Calculated properties

r2SCAN+rVV10 run on one cobalt atom on an unsupported, defect-free monolayer of 1T-TiS2, at its adsorption site (remark: this method missed its lab check) finished: magnitude of z relative to the sheet midplane = 1.92 Å
r2SCAN+rVV10 run on one Ca atom on free-standing pristine monolayer InSe, at the transition state for passing through finished: magnitude of z relative to the sheet midplane = 0.00 Å, Bader charge on the Ca atom = 1.41 e, atomic moment of calcium by Hirshfeld analysis = 0.00 μ_B, total magnetic moment = 0 μ_B, shortest Ca–Se interatomic distance = 3.04 Å, shortest Ca–In interatomic distance = 3.07 Å
r2SCAN+rVV10 run on single F atom on freestanding graphene with one C monovacancy, at its landing site finished: separation from the middle plane of the host sheet = 1.52 Å, F Bader charge = -0.67 e, magnetic moment in the PAW sphere of F = 0.01 μB, nearest-neighbour F(guest)–C(sheet) separation = 1.35 Å, largest atomic shift in the 2D host lattice = 0.99 Å, total spin magnetic moment = 1 μ_B
r2SCAN+rVV10 run on one vanadium atom on an unsupported 1T-SnS2 monolayer with two sulfur vacancies, one on each side, at the closest possible distance, at its most stable site (remark: a lower state that displaces an atom of the sheet isn't counted) finished: magnitude of z relative to the sheet midplane = 0.26 Å, Bader charge on the V atom = 1.30 e, atomic moment of vanadium by Hirshfeld analysis = 2.32 μ_B, total magnetic moment = 3 μ_B, shortest V–S interatomic distance = 2.36 Å, shortest V–Sn interatomic distance = 2.92 Å
r2SCAN+rVV10 run on Ag single atom + V_Se(top) + V_Se(bottom), same column, in free-standing 1H-MoSe2 monolayer, at its adsorption site (remark: this method missed its lab check) finished: magnitude of z relative to the sheet midplane = 2.24 Å
r2SCAN+rVV10 run on one Bi atom on free-standing pristine graphene, at the transition state for passing through finished: magnitude of z relative to the sheet midplane = 0.00 Å, Bader charge on the Bi atom = 1.29 e, shortest Bi–C interatomic distance = 2.10 Å, sheet distortion energy (E_dist) = 15.35 eV
r2SCAN+rVV10 run on Sc single atom + V_S(top) + V_S(bottom), same column, in free-standing 1H-WS2 monolayer, at its adsorption site (remark: this method missed its lab check) finished: magnitude of z relative to the sheet midplane = 2.16 Å
r2SCAN+rVV10 run on one Pd atom on free-standing graphene with a divacancy whose 4 rim atoms are replaced by N and O in turn, at its deepest site finished: magnitude of z relative to the sheet midplane = 0.00 Å, Bader charge on the Pd atom = 0.87 e, atomic moment of palladium by Hirshfeld analysis = 0.00 μ_B, total magnetic moment = 0 μ_B, shortest Pd–N interatomic distance = 1.95 Å, shortest Pd–O interatomic distance = 1.99 Å
r2SCAN+rVV10 run on one Ru atom on free-standing monolayer h-BN with a six-atom hole (one ring), where it lands (remark: this method missed its lab check) finished: magnitude of z relative to the sheet midplane = 0.00 Å
r2SCAN+rVV10 run on Y single atom + V_Te(top) + V_Te(bottom), same column, in free-standing 1H-MoTe2 monolayer, at its most stable site finished: magnitude of z relative to the sheet midplane = 0.00 Å, Bader charge on the Y atom = 1.51 e, atomic moment of yttrium by Hirshfeld analysis = 0.17 μ_B, total magnetic moment = 1 μ_B, shortest Y–Mo interatomic distance = 2.77 Å, shortest Y–Te interatomic distance = 3.18 Å
r2SCAN+rVV10 run on single K atom on free-standing graphene with a 3-atom vacancy cluster (trivacancy), at its adsorption site (remark: this method missed its lab check) finished: magnitude of z relative to the sheet midplane = 2.14 Å
r2SCAN+rVV10 run on pristine free-standing h-BN monolayer with one Ne atom on its surface, at the penetration transition state (remark: bonds of the sheet break open) finished: separation from the middle plane of the host sheet = 0.15 Å, Ne Bader charge = -0.06 e, nearest-neighbour Ne(guest)–B(sheet) separation = 1.58 Å, enlargement of the opening, measured as the mean in-plane movement of the guest's nearest neighbours away from it = 0.52 Å, largest atomic shift in the 2D host lattice = 1.87 Å, E_def(sheet) = 8.99 eV